DFT results

Crystal; Symmetry; System; Theory; Remark; Result; measured
RaGeAs2; I-42d, No. 122; -; HSE06+D3; -; calculated electronic band gap 0.57 eV; -
Ta5As4 (120); I4/m, No. 87; -; r2SCAN; -; specific surface energy 1.35 J/m^2; -
Y3Ta3OsIr4PtSb6; P-62m, No. 189; -; r2SCAN; -; atomic volume 20.2 A^3/atom; -
SrPb2Ge2O7; R-3c; -; r2SCAN; -; atomic volume 17.1 A^3/atom; -
NbC8; P6/mmm, No. 191; -; r2SCAN; -; "max. atomic moment 1.15 μ_B; saturation magnetisation μ_0M_s 0.26 T; abs(P(EF)) 8 %; E(lowest non-FM order) − E(FM) 12 meV per magnetic atom"; -
WMoS4 (0001); P-3m1, No. 164; -; r²SCAN+rVV10; -; ionisation energy 5.48 eV; -
Ba3O2; P4/nmm; spin-orbit: if heavy; linear response in r²SCAN; -; EPC constant λ (r2SCAN, SOC-corrected where applicable) 0.41; -
Hf2TlC; P63/mmc, No. 194; -; r2SCAN; -; electron-phonon resistivity at 300 K 11.9 micro-ohm cm; -
PbThMo10Re2Se6S10; P-1, No. 2; temperature: 300; HSE06; -; "lattice contribution to the thermal conductivity at 300 K, maximum over all directions (Boltzmann transport, HSE06) 0.93 W/m-K; average lattice thermal conductivity without isotope scattering at 300 K from the Boltzmann transport equation using HSE06 0.74 W/m-K; fractional four-phonon scattering rate Γ4/Γ_tot of heat-carrying phonons at 300 K from the HSE06 Boltzmann transport equation (BTE) 7.0 %; MFP below which phonons contribute 50% of κ_lat at 300 K (HSE06, BTE) 5.6 nm; 300 K lattice thermal conductivity (LTC) along a from the Peierls–Boltzmann equation using HSE06 0.80 W/m-K; HSE06-BTE κl ∥ b at 300 K 0.74 W/m-K"; -
AlCrO3; R3c, No. 161; temperature: 300; Boltzmann equation in r²SCAN+U; -; "mean fractional linewidth ⟨Γ/ω⟩ at T = 300 K from the r2SCAN+U phonon Boltzmann equation 0.64 %; wave-like tunneling fraction of the lattice thermal conductivity at 300 K from the Boltzmann transport equation with r2SCAN+U 0.95 %"; -
K2ZnSiS4 (001); Fddd, No. 70; -; r2SCAN; -; specific surface energy 0.08 J/m^2; -
ErCl3; C2/m, No. 12; -; r²SCAN+rVV10; -; formation energy from the elements -2.69 eV atom⁻¹; formation enthalpy = -998.7 kJ/mol, or -2.588 eV/atom (298 K)
Ca3BeO; Pm-3m, No. 221; -; r2SCAN; -; "shear modulus G 34 GPa; E 84 GPa"; -
YMgTe2; P-3m1, No. 164; -; vdW-DF-cx; -; atomic volume 27.5 A^3/atom; -
VIrSi; F-43m; -; r2SCAN; -; "crystallographic density Dx 9.67 g/cm³; decomposition energy ΔEd (compound minus competing phases) 62 meV atom⁻¹; cohesive energy 6.23 eV atom⁻¹"; -
LaOs3IrSb12 (13-41); R-3, No. 148; -; r2SCAN; may be polar; specific surface energy 1.17 J/m^2; -